{"formula": "vapor-phase abstraction reaction of SiH3I with hydrogen atoms producing SiH3 and HI", "xc": "transition-state theory with Eckart tunneling on ωB97M-V//ωB97X-D3(BJ)", "log10 of the reaction probability per collision (100 °C, high-pressure limit)": -5.4, "log10 of the reaction probability per collision (200 °C, high-pressure limit)": -4.5, "log10 of the reaction probability per collision (300 °C, high-pressure limit)": -3.9, "log10 of the reaction probability per collision (400 °C, high-pressure limit)": -3.5}
{"formula": "bare TiN(100) slab", "case": "reaction Ru(chd)(CO)3 → C9H7O3Ru* + H* (by C-H scission, on the surface's metal atoms; Ru(chd)(CO)3 = tricarbonyl(1,3-cyclohexadiene)ruthenium) at a full inhibitor layer of acetylacetone (enol) (bound by Hacac → C5H7O2* + ½ H2; 3.4 per nm²), less one molecule per cell,, supercell area 1.78 nm², p_gas = 10 Pa", "xc": "transition-state theory on optB88-vdW//r²SCAN+rVV10", "remark": "not checked against measurements; from a constrained structure, not a true saddle; with estimated vibrations", "log10 of the reaction probability per collision (250 °C)": -20.6}